DFT results

According to r2SCAN, the neutral Oᵢ defect in Ba₄ScNb₃O₁₂ (barium scandium niobium oxide) [Im3̄m, cubic] (40-site supercell) has a density of states within about 0.4 eV of the Fermi level of 0.180 states/eV per atom.
According to HSE06, the Ge_{P} defect in In₂Al₂PAs₃ [P4̄m2, tetragonal] (1 out of 4) has a calculated widest gap near the Fermi level of 1.054 eV, a calculated gap between filled and empty levels of 0.000 eV and a largest spin moment on one atom of 0.214 μB.
At the OFR2 level, the In-Ga compound In₆Ga [C2/m, monoclinic] shows a density of states within about 0.4 eV of the Fermi level of 0.389 states/eV per atom.
At the LDA level, the Zn_{Li} defect in K₂LiSb (potassium lithium antimonide) [Cmcm, orthorhombic] (1 out of 8) (remark: doubtful) shows a net spin moment of the cell of 0.057 μB and a largest spin moment on one atom of 0.012 μB.
According to HSE12s, the (001) facet of YRe₄Si₂ (yttrium rhenium silicide) [P4₂/mnm, tetragonal] (film thickness 10.3 Å) has a work function of 4.6 eV.
According to PBEsol, the (110) surface of NbAu [P4/mmm] (6.0 Å film) has a density of states within about 0.2 eV of the Fermi level of 0.955 states/eV per atom.
According to rVV10, a 2D slab of GeAsSe [C2/m, monoclinic] (1L nanosheet) has an electron affinity of 4.5 eV.
At the r2SCAN+SOC level, the neutral Vac_{Sc} defect in Sc₂WBiO₈ (scandium tungsten bismuth oxide) [Cmmm, orthorhombic] (24-site supercell) shows a density of states within about 0.4 eV of the Fermi level of 0.458 states/eV per atom.
At the optPBE-vdW level, the (112̄0) facet of ZrPtGe (zirconium platinum germanide) [P6₃mc, hexagonal] (film thickness 6.4 Å) (remark: doubtful: it includes the strain energy of another functional's geometry) shows a surface energy of 1.9 J/m2.
At the r2SCAN level, the (101) facet of Sc-Ir-Zn compound Sc₃Ir₂Zn [P4/mmm, tetragonal] (film thickness 6.1 Å) shows a mean distance to the nearest neighbour of 2.615 Å, a distance between the film's outermost nuclei of 5.047 Å and a shortest distance between two atoms of 2.532 Å.
At the HSE06 level, the Ta-Cu compound TaCu₂ [P6/mmm, hexagonal] (remark: doubtful: it includes the strain energy of another functional's geometry) shows an energy of formation of 0.1 eV/atom.
At the HISS+SOC level, the BiAs₃Se₆(010) surface [P2₁/m, monoclinic] (film thickness 3.8 Å) shows an electron affinity of 3.8 eV.